DFT results

formula	case	method	remark	result
amorphous HfSiO4	Ni atom occupying a Hf site, mean over sites	hybrid DFT (HSE06)	this method failed its lab check; a learned potential made the glass	effective correlation energy U (charge -2) 3.19 eV
amorphous InGaZnO4	Cu on In's site, mean over sites	hybrid DFT (HSE06)	this method failed its lab check; a learned potential made the glass	effective correlation energy U (charge -1) 2.48 eV